{"compound": "a-InGaZnO4 obtained at a quenching rate of 3 K ps⁻¹", "system": "In atom (bonded to 6 O at 2.09 to 2.55 Å), quenched sample no. 7, free of defects", "method": "LAK on r2SCAN geometries", "remark": "such values missed their lab check, which had only other elements; a learned potential made the glass", "QCC C_Q for In-115 [MHz]": 266}
{"compound": "monoclinic (P21/c) ZrO2 with Ga on 3.12% of cation sites and F on 1.56% of anion sites", "system": "relaxed lattice parameters and positions (zero stress), one Zr31GaO63F SQS, no configurational averaging", "method": "DFT-LDA", "remark": "not checked against measurements", "mean electronic dielectric constant": 5.24}
{"compound": "alpha-quartz SiO2", "space_group": "P3221", "system": "interstitial N, in the growth that favours it most, with chemical potentials relative to the elements of -1.03 eV for N", "method": "r2SCAN with HSE06 band edges", "remark": "a lower state may be missing; not checked against measurements", "formation energy in the +2 charge state with the Fermi level at the valence band maximum [eV]": 2.15, "formation energy in the +1 charge state with the Fermi level at the valence band maximum [eV]": 3.35, "formation energy in the 0 charge state with the Fermi level at the valence band maximum [eV]": 5.58, "formation energy in the -1 charge state with the Fermi level at the valence band maximum [eV]": 10.31, "formation energy in the -2 charge state with the Fermi level at the valence band maximum [eV]": 17.34, "E_form (EF at midgap) [eV]": 5.58}
{"compound": "ZrTi2Ni9", "space_group": "R-3m", "system": "after r2SCAN structural relaxation", "method": "LAK + Boltzmann transport with a constant mean free path", "remark": "the same calculation in r2SCAN missed its lab check; the mean Hall coefficient's sign depends on the scattering that is assumed; so anisotropic that a polycrystal's value can lie far from the mean", "295 K ordinary Hall coeff. (low field, B along a, − for electrons, + for holes) [×10⁻¹⁰ m³/C]": -19.1, "ordinary Hall resistivity per unit field ρH/B at 295 K for weak B along c (negative for electron-like conduction) [×10⁻¹⁰ m³/C]": 29.5, "low-field ordinary Hall constant at 295 K, averaged over field directions (positive if hole-like) [×10⁻¹⁰ m³/C]": -2.86}
{"compound": "aqueous conversion of [MoO2(C2H4NO2)(OH)(H2O)] (distorted octahedral, singlet, ligand bound by 1 amine N and 1 carboxyl O) to [MoO2(C2H4NO2)(OH)] (trigonal bipyramidal, singlet, ligand bound by 1 amine N and 1 carboxyl O)", "system": "balanced by liquid water; ligand, in any protonation state: glycinate", "method": "LC-ωPBE-D3(BJ)/SMD//B3LYP-D4 with no outer waters", "remark": "not checked against measurements", "standard Gibbs energy change at 25 °C [kJ mol⁻¹]": 1.7}
{"compound": "hydroxylated monoclinic ZrO2(-111) with 4.5 bridging OH nm⁻²", "system": "reaction [C4H10O3P]H* + Ru(EtCp)2 → [C4H10O3P]Ru(EtCp)* + EtCpH (Ru(EtCp)2 = bis(ethylcyclopentadienyl)ruthenium) at a full inhibitor layer of butylphosphonic acid (bound by BuPO3H2 + OH* → PC4H10O3* + H2O; 4.5 per nm²), less one molecule per cell,, surface cell area 1.33 nm²", "method": "r2SCAN+rVV10", "remark": "not checked against measurements; from a constrained structure, not a true saddle; the reference layer relaxed to a lower form", "TS energy relative to separated reactants [eV]": 2.06, "barrier height measured from the adsorbed state [eV]": 3.02}
{"compound": "wurtzite ZnO", "space_group": "P63mc", "system": "ruthenium replacing zinc (RuZn), ground-state structure at each charge state q", "method": "DD-r2SCAN", "remark": "not checked against measurements", "Ω_rel for q = +1 with EF at the valence-band maximum [Å³]": 8.1, "defect relaxation volume in charge state +1 at EF = E_CBM [Å³]": 10.6, "formation energy shift per percent of tensile biaxial (001) strain, q = +1, at EF = EV [meV/%]": -96, "strain derivative of the defect formation energy under uniaxial tension along [100], charge state +1, Fermi level at the VBM [meV/%]": -26}
{"compound": "reaction Ru(C2H5)Cp(CO)2* + O* → Ru(C2H5)Cp(CO)* + CO2* on Ru(0001) precovered with 5.0 O per nm²", "system": "supercell area of 1.59 nm²", "method": "r2SCAN+rVV10//rev-vdW-DF2", "remark": "the same calculation in rev-vdW-DF2 missed its lab check on clean surfaces' barriers; the barrier may be too low, as DFT didn't follow the whole path; DFT didn't follow the whole path", "activation energy relative to the separately adsorbed reactants [eV]": 1.47}